Computed values

## Rh-Cu-Al compound RhCu₅Al₆ in #65
r2SCAN meta-GGA results
⟨V_Bader⟩(Rh): 25.1 Å³
⟨V_Bader⟩(Cu): 17.4 Å³
⟨V_Bader⟩(Al): 7.2 Å³

## strontium cobalt antimonide (SrCoSb₂) in #11
r2SCAN+rVV10 results
⟨V_Bader⟩(Sr): 19.4 Å³
⟨V_Bader⟩(Co): 15.5 Å³
⟨V_Bader⟩(Sb): 34.1 Å³